{"compound": "Al4IrNiRh2", "space_group": "R-3m", "system": "(10-10) surface, 3.6 Å thick", "method": "HISS", "electron work function [eV]": 4.5}